First-principles data

| Formula | Space group | Method | Mean plasma frequency [eV] |
|---|---|---|---|
| CoNbSi | Pnma | r²SCAN, from the Fermi surface | 1.60 |
| Pt2K3H8 | P4/mmm | r²SCAN+rVV10, from the Fermi surface | 3.02 |
| Pd4La3Si4 | Immm | r²SCAN, from the Fermi surface | 3.41 |
| KZnC3Sb | P-3m1 | r²SCAN+rVV10, from the Fermi surface | 3.14 |